Computed values

r2SCAN+rVV10 gives cubic BaZrO3(100)/tetragonal CdSnP2(100), fit 2 a work of interfacial separation of 0.582 J/m^2, a shortest interfacial contact distance of 1.65 Å and an interface dipole of -1.00 eV.